Computed values

rhombohedral magnesium aluminate (MgAl2O4) (R3m), -3.6% strain along [11-20], no Poisson relaxation by rigid-ion Morse (force field) -> E(ε) − E(0) 14.10 meV/atom, longitudinal stress in uniaxial tension (+) or compression (−) -13.85 GPa
triclinic C10HgMn2O10 (P-1), (010) plane strained biaxially by +4.5% by rVV10 -> E(ε) − E(0) 3.068 meV/atom, mean in-plane stress (negative in compression) 0.597 GPa
monoclinic MgNa4Se6Si2 (C2), -3% [100] uniaxial strain by PET-OMat-S (machine-learned potential) -> E(ε) − E(0) 3.661 meV/atom, longitudinal stress in uniaxial tension (+) or compression (−) -1.606 GPa
ZnGaAsS (R3m), +1.6% biaxial strain in the (0001) plane, other dimensions held by PET-MAD-S 1.6 (machine-learned potential) -> E(ε) − E(0) 5.354 meV/atom, mean in-plane stress (negative in compression) 2.434 GPa
moganite (silica), (010) plane strained biaxially by +0.8% by non-SCC DFTB (tight binding) -> E(ε) − E(0) 0.286 meV/atom, mean in-plane stress (negative in compression) 0.436 GPa
rocksalt barium sulfide (Fm-3m), +2.4% biaxial (111) strain at constant perpendicular cell length by DFT (LDA) -> E(ε) − E(0) 11.09 meV/atom, mean in-plane stress (negative in compression) 2.478 GPa
Fe3Ni (P2/m), +2% uniaxial strain along [100] by MEAM (force field) -> E(ε) − E(0) 3.958 meV/atom, longitudinal stress in uniaxial tension (+) or compression (−) 5.310 GPa
NiTi (P31m), +2% uniaxial strain along [0001], other dimensions held by PET-OMat-S (machine-learned potential) -> E(ε) − E(0) 2.871 meV/atom, longitudinal stress in uniaxial tension (+) or compression (−) 3.339 GPa
anatase titanium dioxide, -3% biaxial (001) strain at constant perpendicular cell length by PET-OMat-S (machine-learned potential) -> E(ε) − E(0) 34.59 meV/atom, mean in-plane stress (negative in compression) -17.03 GPa
trigonal Al2C2CrMo3 (P3m1), +4.5% shear, axes [1-100] and [11-20] by SevenNet-0 (machine-learned potential) -> E(ε) − E(0) 4.872 meV/atom, shear stress σs 2.695 GPa
orthorhombic BaCuZn2 (Cmcm), (100) plane strained biaxially by +2% by DFT-PBEsol -> E(ε) − E(0) 3.314 meV/atom, mean in-plane stress (negative in compression) 1.253 GPa
cubic NiTa7 (Im-3m), (110) plane strained biaxially by +0.75% by EAM (force field) -> E(ε) − E(0) 1.610 meV/atom, mean in-plane stress (negative in compression) 1.975 GPa